Simulation summary

r2SCAN+rVV10 with HSE06 band edges predicts that R-3m SnSb2Te4(0001) on Fm-3m CdF2(111) has a VBO (SnSb2Te4 − CdF2) of 4.27 eV and a CBO (SnSb2Te4 − CdF2) of -0.737 eV.
r2SCAN+rVV10 with HSE06 band edges gives the perovskite KMgH3(100)/hexagonal MoSe2(0001) interface a VBO (KMgH3 − MoSe2) of 0.346 eV and a CBO (KMgH3 − MoSe2) of 2.56 eV.
r2SCAN+rVV10 with HSE06 band edges gives I-4 Cu2ZnSnS4(001) on I-42m Cu2ZnGeSe4(001), fit 2 a VBO (Cu2ZnSnS4 − Cu2ZnGeSe4) of -0.0371 eV and a CBO (Cu2ZnSnS4 − Cu2ZnGeSe4) of 0.497 eV.
r2SCAN+rVV10 with HSE06 band edges predicts that Pn-3m SiC2N4(111) on R-3m RbYS2(10-14) has a VBO (SiC2N4 − RbYS2) of -1.20 eV and a CBO (SiC2N4 − RbYS2) of 1.14 eV.
r2SCAN+rVV10 with HSE06 band edges predicts that the cubic Rb2O(111)/TiO2(101) (P4_2/mnm) interface has a VBO (Rb2O − TiO2) of 2.23 eV and a CBO (Rb2O − TiO2) of 1.60 eV.
r2SCAN+rVV10 with HSE06 band edges gives the hexagonal BN(0001)/cuprite Cu2O(110) interface a VBO (BN − Cu2O) of -2.41 eV and a CBO (BN − Cu2O) of 1.16 eV.
r2SCAN+rVV10 with HSE06 band edges gives I4/mmm Sr4P2O(001) on Fm-3m CdO(100) a VBO (Sr4P2O − CdO) of 1.34 eV and a CBO (Sr4P2O − CdO) of 2.37 eV.
r2SCAN+rVV10 with HSE06 band edges gives the antifluorite K2Te(111)/α-Cr2O3(0001) interface a VBO (K2Te − Cr2O3) of 2.60 eV and a CBO (K2Te − Cr2O3) of 0.840 eV.
r2SCAN+rVV10 with HSE06 band edges gives F-43m InP(110) on P63/mmc WSe2(0001) a VBO (InP − WSe2) of -0.334 eV and a CBO (InP − WSe2) of -0.367 eV.
r2SCAN+rVV10 with HSE06 band edges predicts that the cubic Ba2MgWO6(110)/cubic BaSnO3(110) interface, lattice match 2 has a VBO (Ba2MgWO6 − BaSnO3) of -0.0878 eV and a CBO (Ba2MgWO6 − BaSnO3) of 1.62 eV.
r2SCAN+rVV10 with HSE06 band edges gives the orthorhombic SrCaGe(100)/rhombohedral IrF3(10-11) interface a VBO (SrCaGe − IrF3) of 1.89 eV and a CBO (SrCaGe − IrF3) of -0.482 eV.
r2SCAN+rVV10 with HSE06 band edges gives the cubic RbI(110)/orthorhombic TlI(001) interface a VBO (RbI − TlI) of -1.00 eV and a CBO (RbI − TlI) of 1.35 eV.